compound, symmetry, case, functional, remark, result
baddeleyite-type HfO₂, -, "Si_Hf-F_O complex, in its lowest form at each charge", HSE06, its two charges lie on unlike sites or axes; not checked against measurements, "(0/1-) charge transition level above the VBM 4.73 eV; dε(0/-1)/dP, referenced to the VBM 42 meV/GPa; d[EC − ε(0/-1)]/dP -42 meV/GPa"
3C-SiC, F-43m, "Ni on Si's site, net spin 1 μB at charge +1 and 2 μB at charge 0", DD-r2SCAN, -, (1+/0) charge transition level above the VBM 0.61 eV; (1+/0) charge transition level below the CBM 1.99 eV